Computed values

## Bi1 Cl1 F2 (space group Cmcm)
r2SCAN meta-GGA results
volume: 17 Å³ per atom

## Yb2Si2O7 (space group C2/m), N substituting for O (site 1 of 3), 14.3% N
r2SCAN meta-GGA results
remark: doubtful
density of states within about 0.4 eV of the Fermi energy: 2.324 states/eV per atom

## MoSi2-type Ti2Pd, W replacing Ti (W_Ti), on 1 of 18 sublattice sites
SCAN+rVV10 results
remark: doubtful: it includes the strain energy of another functional's geometry
substitutional energy: 1.4 eV

## vanadium gallium carbide (V2GaC) (space group R-3m), (11-20) surface plane, t_film = 5.8 Å
BLYP results
work function Φ: 3.4 eV